compound  symmetry  system  theory  remark  formation energy [eV per atom]
CsVN2  Fd-3m, #227  -  r2SCAN meta-GGA  -  -1.00
Pb6Se5Te  P-3m1  -  DFT (PBEsol)  -  -0.51
In2TeSe  P63mc, #186  nanosheet, number of layers: 1  MACE-MPA-0+D3(BJ) (machine-learned potential)  -  -0.30
Ta5Mo4  I4/mmm, #139  -  r2SCAN meta-GGA  -  -0.17
Pb4Cd2Se5Te  P-3m1  -  PET-OMAD-S (machine-learned potential)  -  -0.47
Ti3N4  Pnma  -  PET-OMAD-S+D3(BJ) (machine-learned potential)  -  -1.61
CdMgZnS3  Pm  -  DFT (PBEsol)  -  -0.93
CsCl2  I4/mmm, #139  -  DFT-LDA  doubtful: it includes the strain energy of another functional's geometry  -1.53
Cu4Zn2SnPbS8  Pm, #6  -  DFT (PBEsol)  -  -0.42
Zr6MnZn5  Immm  -  optPBE-vdW  doubtful: it includes the strain energy of another functional's geometry  -0.26
Cu2HfSe3  P21/m  -  MACE-MPA-0+D3(BJ) (machine-learned potential)  -  -0.68
La4Pt2Pd2As3P  Imm2, #44  -  DFT (PBEsol)  -  -1.30
HfTe3Se  Ama2, #40  -  DFT (PBEsol)  -  -0.58
Ru5Pt3Al8  Pm-3m, #221  -  DFT-LDA  doubtful: it includes the strain energy of another functional's geometry  -0.89
WMn2  P63/mmc, #194  -  DFT-LDA  doubtful: it includes the strain energy of another functional's geometry  -0.15
Ag2AsS3  Imm2, #44  -  HSE06 hybrid DFT  doubtful: it includes the strain energy of another functional's geometry  -0.13